First-principles data

r2SCAN run on tilasite (MgCaAsO₄F), at 8 GPa finished: static relative permittivity = 9.3
mBEEF run on Al₄In₃Sb₇ (#160) (remark: doubtful: it includes the strain energy of another functional's geometry) finished: ΔHf = -0.23 eV/atom
PET-OMAD-S (machine-learned potential) run on Zn₂GeSiSb₃As (#1) finished: ΔHf = 0.00 eV/atom
LDA run on TiGe3 (I4/mmm), on the lattice of TiGa3 finished: calculated band gap = 0.00 eV